r²SCAN predicts that orthorhombic V3CoRh2 in Cmmm has an avg. spin mag. moment per Co (own + induced) of 0.97 μ_B.
r²SCAN predicts that monoclinic Ag2TcF8 in C2/m has an avg. spin mag. moment per Ag (own + induced) of 0.60 μ_B and an avg. spin mag. moment per Tc (own + induced) of 2.19 μ_B.
r²SCAN+U predicts that triclinic NiV(BO3)2 in P-1 has an avg. spin mag. moment per Ni (own + induced) of 2 μ_B and an avg. spin mag. moment per V (own + induced) of 1 μ_B.
r²SCAN+U gives SrMo(PO4)2 in P-1 an avg. spin mag. moment per Mo (own + induced) of 2 μ_B.
r²SCAN+U predicts that triclinic Bi2MnCrO6 in P1 has an avg. spin mag. moment per Mn (own + induced) of 4 μ_B and an avg. spin mag. moment per Cr (own + induced) of 3 μ_B.
r²SCAN gives VRhGa in P-62m (remark: With all its spins parallel, the crystal lies 46 meV per spin above this order in r2SCAN, which is far less than in the model. So its spins don't follow the model, and none of these values can be relied on) an avg. spin mag. moment per V (own + induced) of 0.79 μ_B.
r²SCAN+U+rVV10 gives triclinic AuTiF6 in P-1 an avg. spin mag. moment per Au (own + induced) of 1 μ_B.
r²SCAN+U+rVV10 gives Cs3MnBr7 in P4/mbm an avg. spin mag. moment per Mn (own + induced) of 3 μ_B.
r²SCAN predicts that trigonal BaRuIrO6 in P312 has an avg. spin mag. moment per Ru (own + induced) of 2.14 μ_B and an avg. spin mag. moment per Ir (own + induced) of 1.15 μ_B.
r²SCAN+U predicts that rhombohedral CoPtF6 in R-3 has an avg. spin mag. moment per Co (own + induced) of 3 μ_B.
r²SCAN+U predicts that monoclinic Li4MnRhO6 in C2 has an avg. spin mag. moment per Mn (own + induced) of 3 μ_B and an avg. spin mag. moment per Rh (own + induced) of 1 μ_B.
r²SCAN+U predicts that monoclinic Na2NiCoF6 in P21/c has an avg. spin mag. moment per Ni (own + induced) of 2 μ_B and an avg. spin mag. moment per Co (own + induced) of 3 μ_B.